DFT results

the fcc Cu(111) / 4 atomic planes of bcc Ta(110) / hcp Ru(0001) junction (listed from the bottom up, matched at 25:18:22 surface cells, strained by up to 1.4%, each crystal's close-packed rows turned from the last one's by 10° then 5°) was studied in r2SCAN meta-GGA (remark: this method missed its lab check; an idealized interface), where its work of adhesion (between the lower Cu and the Ta) equals 3.51 J/m² and its adhesion energy between the tantalum layer and the upper ruthenium equals 5.31 J m-2.
hcp Ru(0001) capped with CsCl-type OsSi(110) (listed from the bottom up, matched at 15:8 surface cells, strained by up to 1.2%, close-packed rows parallel) was studied in r2SCAN meta-GGA (remark: this method missed its lab check; an idealized interface), where its work of adhesion between the lower Ru and the upper OsSi equals 4.26 J m-2.
Within RPA, Ru(0001) under a methylated silica monolayer that faces it with 4 methyl groups per Si8O12 cell (a model of a low-k dielectric) (remark: not checked against measurements; an idealized interface; sensitive to the k-points) is found to have a work of adhesion, W_ad of 0.116 J m-2.
Within vdW-DF-cx, the fcc Cu(111) / one sheet of 2H-MoS2 / fcc Cu(111) junction (listed from the bottom up, matched at 19:12:19 surface cells, strained by up to 0.1%, each crystal's close-packed rows turned from the last one's by 7° then 7°, the two leads twinned, taking the sheet's zigzag rows) (remark: the same calculation in r2SCAN missed its lab check; an idealized interface) is found to have a work of adhesion (between the 2H-MoS2 and the upper Cu) of 1.01 J/m².
the bcc W(110) / Mo-terminated A15 Mo3Al(001) junction (listed from the bottom up, matched at 14:4 surface cells, strained by up to 2.6%, close-packed rows parallel) was studied in r2SCAN meta-GGA (remark: this method missed its lab check; an idealized interface), where its work of adhesion between the lower W and the upper Mo3Al equals 4.90 J m-2.
Within DFT (PBEsol), the MnP-type NiSi(010) / hcp Ti(0001) junction (listed from the bottom up, matched at 1:4 surface cells, strained by up to 2.7%, each crystal's close-packed rows turned from the last one's by 13°) (remark: the same calculation in r2SCAN missed its lab check; an idealized interface; a lower structure may exist) is found to have a work of adhesion (W_adh) between the lower NiSi slab and the upper titanium slab of 4.61 J m-2.
Within r2SCAN meta-GGA, the hcp Ru(0001) / 3 atomic planes of Ta-terminated rock-salt TaN(111) / CsCl-type NiAl(110) junction (listed from the bottom up, matched at 21:16:11 surface cells, strained by up to 2.9%, each crystal's close-packed rows turned from the last one's by 11° then 11°) (remark: this method missed its lab check; an idealized interface) is found to have a work of adhesion of the interface between the lower Ru and the TaN layer of 5.65 J m-2 and a work of adhesion between the TaN and the upper NiAl of 4.17 J m-2.
Within RPBE, the B20 CoSi(001) / 7 atomic planes of N-terminated rock-salt TiN(111) / B20 CoSi(001) junction (listed from the bottom up, matched at 5:12:5 surface cells, strained by up to 2.4%, each crystal's close-packed rows turned from the last one's by 7° then 7°) (remark: the same calculation in r2SCAN missed its lab check; an idealized interface) is found to have a work of adhesion between the TiN and the upper CoSi of 1.06 J m-2.